hybrid DFT (HSE06) gives the (1 1 0) facet of ordered Ba$_{0.25}$Ca$_{0.75}$Se [P4/mmm, #123] (6.1 Å thick film) a calculated min. direct gap of 3.089 eV.
DFT (PBEsol) gives SrNi$_2$Sb$_2$ [P4/nmm, #129] a mean density of states in a window of roughly ±0.4 eV centred on E$_F$ of 0.582 states/eV per atom.
DFT (r2SCAN) predicts that SrHf$_2$N$_3$ [Immm, #71] has a lattice parameter a of 3.567 angstrom, a b-axis lattice constant of 4.422 angstrom and a cell parameter along the c axis of 11.11 angstrom.
DFT-LDA gives GeSi$_3$C$_3$Sn [Pm, #6] a mean density of states in a window of roughly ±0.4 eV centred on E$_F$ of 0.105 states/eV per atom.
r2SCAN+D4 predicts that Ca5Ag4Zn [P4/mmm] has a mean density of states in a window of roughly ±0.2 eV centred on E$_F$ of 0.702 states/eV per atom.
DFT (r2SCAN) predicts that Y$_2$Pd$_4$InGe$_3$ [C222, #21] has a mean density of states in a window of roughly ±0.4 eV centred on E$_F$ of 0.522 states/eV per atom.
DFT (PBEsol) gives the (1 0 0) facet of TbTiSi [P4/nmm, #129] (4.0 Å thick film) a net spin moment of 2.3 μ_B/atom.
BLYP predicts that the (10$\bar{1}$0) facet of CoPdSn$_2$ [P$\bar{3}$m1, #164] (10.2 Å thick film) has a vacuum work function of 3.9 eV.
DFT-LDA predicts that In$_{15}$Ga$_9$Te$_{12}$As$_2$Se$_{10}$ [Cm, #8] (distant dopant pair) (remark: doubtful) has a total magnetization of the cell of 0.000 Bohr magnetons.
DFT (PBEsol) gives K$_8$Na$_3$Tl$_{13}$ [R$\bar{3}$m, #166] an E$_f$ of -0.1 eV atom⁻¹.
hybrid DFT (HSE06) gives the (1 0 0) facet of ScFeC$_2$ [P4/nmm, #129] (6.6 Å thick film) a calculated E$_{gap}$ of 0.0 eV.
PBEsol+SOC gives v$_{Gd}^{×}$ in perovskite GdInO$_3$ (supercell of 40 atoms) (remark: doubtful) a total magnetization of the cell of 47.78 Bohr magnetons, a maximum site-projected spin moment of 6.743 Bohr magnetons and a largest orbital moment magnitude on any atom of 0.013 Bohr magnetons.
PBEsol+D3(BJ) gives a freestanding sheet of berndtite (SnS$_2$) [P$\bar{3}$m1, #164] (1-layer) a m$_e$* of 0.37 m_e.
SevenNet-0 (machine-learned potential) predicts that NaTi$_2$TaO$_6$ [R$\bar{3}$, #148] has a bulk modulus of 90 GPa.
HSE03 gives Zn$_{Cu}$ in CuHgF$_5$ [C2/m, #12] (substituted fraction x = 1/4) (remark: doubtful: the moment doesn't fit the electron count, so bands are partly filled on this k-mesh) a calculated widest band gap in the vicinity of the Fermi level of 1.751 eV, a calculated energy of the lowest unoccupied state relative to the highest occupied state of 0.000 eV, a total magnetization of the cell of 1.247 Bohr magnetons and a maximum site-projected spin moment of 1.157 Bohr magnetons.
r2SCAN+D3(BJ) gives Bi$_{Te}$ (site 1 of 3) in In$_4$SSe$_2$Te$_3$ [Cm, #8] (substituted fraction x = 1/9) a substitutional energy of 1.3 eV.
HISS predicts that the (1 0 0) facet of SrAg$_2$GaS$_4$ [I$\bar{4}$2m, #121] (10.1 Å thick film) (remark: doubtful: the cells may differ in a second way, such as a distortion that only some of them made, so their differences needn't come from the stated change) has a mean density of states in a window of roughly ±0.2 eV centred on E$_F$ of 0.328 states/eV per atom.
rSCAN predicts that As substituting for Si in Mg2LaSi2 [I4/mmm] (6.25% As) has a mean density of states in a window of roughly ±0.4 eV centred on E$_F$ of 0.391 states/eV per atom.
hybrid DFT (HSE06) predicts that the (11-20) surface of SrCu3 [P63/mmc] (10.4 Å film) has a vacuum work function of 3.1 eV.
hybrid DFT (HSE06) predicts that v$_{Os}^{×}$ (6-fold site) in YbOs$_2$ [P6$_3$/mmc, #194] (supercell of 36 atoms) has a mean density of states in a window of roughly ±0.4 eV centred on E$_F$ of 0.949 states/eV per atom.
hybrid DFT (HSE06) gives Ti$_{V}$ (site 1 of 2) in V$_3$Mo$_5$N$_8$ [P$\bar{6}$m2, #187] (x_Ti = 16.7%) (remark: doubtful: the cells may be in different spin or electronic states, so their differences needn't come from the stated change) a mean density of states in a window of roughly ±0.4 eV centred on E$_F$ of 0.263 states/eV per atom.
HISS gives the (11$\bar{2}$0) facet of Ga$_2$Al$_3$PAs$_4$ [R3m, #160] (6.0 Å thick film) a CBM depth below vacuum of 4.8 eV.
rMS-RPBEl gives MgSn7O8 [Amm2] (remark: doubtful: it includes the strain energy of another functional's geometry) an E$_f$ of -1.2 eV atom⁻¹.
PET-OMat-S (machine-learned potential) predicts that the (1 1 0) facet of Rb$_2$PdCl$_3$I [Amm2, #38] (8.2 Å thick film) has a surface formation energy of 0.1 J/m2.
rVV10+U gives the (111) surface plane of Cs2UBr6 [Fm-3m] (film 6.4 angstroms in thickness) (remark: doubtful: it includes the strain energy of another functional's geometry) a surface formation energy of -0.1 J/m2.
DFT (PBEsol) gives the (1 0 0) facet of Ti$_2$Ag$_3$ [P4/nmm, #129] (8.3 Å thick film) (remark: doubtful) a surface formation energy of 1.9 J/m2.
WC predicts that the (0 1 0) facet of Sc$_2$Te$_3$ [P2$_1$/m, #11] (4.1 Å thick film) (remark: doubtful: it includes the strain energy of another functional's geometry) has a surface formation energy of 0.5 J/m2.
N12 gives Y$_3$VPd$_{12}$ [P4/mmm, #123] a mean density of states in a window of roughly ±0.4 eV centred on E$_F$ of 0.551 states/eV per atom.
r2SCAN+rVV10 gives Cd$_{Pd}$ (11-fold site) in Pd$_2$Si [P31m, #157] (substituted fraction x = 1/18) a mean density of states in a window of roughly ±0.4 eV centred on E$_F$ of 0.153 states/eV per atom.
DFT (PBEsol) gives Fe substituting for Cu (site 1 of 2) in La3Cu2BiO8 [P4mm] (1 in 4) a mean density of states in a window of roughly ±0.4 eV centred on E$_F$ of 0.141 states/eV per atom and a maximum site-projected spin moment of 2.442 Bohr magnetons.
HISS predicts that Ta$_{Nb}$ (site 3 of 4) in Nb$_8$RuAl$_3$C$_4$ [Imm2, #44] (x_Ta = 12.5%) has a mean density of states in a window of roughly ±0.4 eV centred on E$_F$ of 0.273 states/eV per atom.
DFT (r2SCAN) predicts that Mg$_2$Si [Fm$\bar{3}$m, #225] has an E$_f$ of -0.2 eV atom⁻¹. In experiments on Mg2Si (Fm-3m), the formation enthalpy is -63.59 kJ/mol (cubic).